Simulation summary

cubic rocksalt (B1) AlN doped with zirconium on 12.5% of the cation sites, charge-balanced by vacancies on 4.17% of the cation sites, zero external stress, random alloy modelled by one Al40Zr6N48 SQS by DFT-LDA (remark: not checked against measurements) -> a-axis length 4.109 Å